Simulation summary

Within PBEsol, Reuss's bound at 300 K, LiPRh2 (Fm-3m) is found to have a Reuss bulk modulus at 300 K by PBEsol of 203.3 GPa.